Simulation summary

Within r²SCAN+rVV10, C12H10Cl3NO3S (space group P21/m) is found to have a hole effective mass along the a axis of 2.4 m0 and a hole effective mass along [010] of 3.2 m0.